We ran r2SCAN and HSE06 on Sr10MgRu4O20 [I4/m] and found that its maximum polar LO phonon wavenumber is 770 cm^-1.

We ran DFT-r2SCAN on Ba2TiSnO6 [Fm-3m] and found that its maximum polar LO phonon wavenumber is 689 cm^-1.

When BaMg2Ga2N4 [Cm] is calculated with DFT-r2SCAN, the maximum polar LO phonon wavenumber is 696 cm^-1.

We ran DFT-r2SCAN on diopside-type CaMgGe2O6 and found that its maximum polar LO phonon wavenumber is 912 cm^-1.

We ran r2SCAN and HSE06 on La3NiGaS7 [P63] and found that its maximum polar LO phonon wavenumber is 391 cm^-1.

When Cu4Mo5O17 [P-1] is calculated with DFT-r2SCAN, the maximum polar LO phonon wavenumber is 904 cm^-1.

When IrP3O9 [P-1] is calculated with DFT-r2SCAN, the maximum polar LO phonon wavenumber is 1274 cm^-1.

When MnCr(PO4)2 [P2_1/m] is calculated with r2SCAN+U and HSE06, the maximum polar LO phonon wavenumber is 1239 cm^-1.

We ran DFT-r2SCAN on Ag6Mo2O7ClF3 [P3m1] and found that its maximum polar LO phonon wavenumber is 854 cm^-1.

We ran r2SCAN+rVV10 and PBEsol on Cs2Gd6N2Te7 [C2/m] and found that its maximum polar LO phonon wavenumber is 556 cm^-1.

We ran r2SCAN and r2SCAN+rVV10 on YInTe3 [Ama2] and found that its maximum polar LO phonon wavenumber is 201 cm^-1.

When WMoS4 [P-6m2] is calculated with r2SCAN and r2SCAN+rVV10, the maximum polar LO phonon wavenumber is 473 cm^-1.